{"compound": "SmTcGe", "space_group": "P4/nmm", "method": "r2SCAN meta-GGA", "ρ [g/cm³]": 8.71, "DOS at EF [per eV per atom]": 0.815}